With DFT (r2SCAN), we obtain for PbCdZnO4 in No. 74 an abs(CQ) for Zn of 4.05 MHz and a highest Zn NQR frequency of 1.15 MHz.
Calculations on BaCo4Ge6 in No. 121 with DFT (r2SCAN) yield an abs(CQ) for Co of 36.1 MHz and a highest Co NQR frequency of 7.33 MHz.